Calculated properties

r2SCAN with HSE06 band edges predicts that a Ta-on-Zr substitution in orthorhombic zirconia (ZrO2) (space group #29) (remark: such peaks were too low in GaN; this method missed its lab check on levels) has an emission peak if radiative (hole capture at charge 0) of 3.89 eV. r2SCAN+rVV10 with HSE06 band edges predicts that a B-on-Se substitution in 2H-molybdenum diselenide (remark: such peaks were too low in GaN) has an emission peak if radiative (electron capture at charge 0) of 1.00 eV. r2SCAN with HSE06 band edges gives a Sn-on-Al substitution in corundum (alumina) (remark: such peaks were too low in GaN; this method missed its lab check on levels) an emission peak if radiative (hole capture at charge -1) of 4.45 eV. r2SCAN with HSE06 band edges gives a Mg interstitial in monoclinic Al7BN8 (space group #8) (alloy with ordered site occupancies) (remark: a lower state may be missing; the guest may have taken a host atom's site; the carriers may be the host's own; such peaks were too low in GaN) an emission peak if radiative (hole capture at charge +1) of 1.59 eV. r2SCAN+rVV10 with HSE06 band edges gives a Sn-on-Ge substitution in cristobalite-like germanium diselenide (space group #122) (remark: such peaks were too low in GaN) an emission peak if radiative (hole capture at charge -2) of 1.25 eV. r2SCAN with HSE06 band edges predicts that a Zr-on-Al substitution in monoclinic ordered Sc0.125Al0.875N (space group #8) (ordered compound, not a random alloy, Wyckoff site 2a, 4 × N at d_avg = 1.91 Å) (remark: such peaks were too low in GaN; this method missed its lab check on levels) has an emission peak if radiative (hole capture at charge 0) of 3.48 eV. r2SCAN with HSE06 band edges predicts that As on Ti's site in tetragonal BaTiO3 (space group P4mm) (remark: the perfect host is probably unstable at 0 K; such peaks were too low in GaN; this method missed its lab check on levels) has an emission peak if radiative (hole capture at charge -1) of 1.18 eV. r2SCAN with HSE06 band edges gives a Ru interstitial in bixbyite yttrium oxide (remark: a lower state may be missing; such peaks were too low in GaN) an emission peak if radiative (hole capture at charge +1) of 2.17 eV. r2SCAN with HSE06 band edges predicts that a Na-on-Si substitution in zincblende silicon carbide (remark: such peaks were too low in GaN) has an emission peak if radiative (hole capture at charge -1) of 1.49 eV. r2SCAN with HSE06 band edges gives a C interstitial in baddeleyite-type hafnium oxide (remark: a lower state may be missing; a charge may not be stable; such peaks were too low in GaN) an emission peak if radiative (hole capture at charge +1) of 1.82 eV. r2SCAN with HSE06 band edges + a polaron self-interaction correction predicts that an In-on-Si substitution in hafnon (hafnium silicate) (remark: such peaks were too low in GaN; this method missed its lab check on levels) has an emission peak if radiative (electron capture at charge 0) of 4.52 eV. r2SCAN with HSE06 band edges predicts that a C-on-Sn substitution in rutile tin dioxide (space group #136) (remark: such peaks were too low in GaN) has an emission peak if radiative (electron capture at charge +1) of 0.86 eV.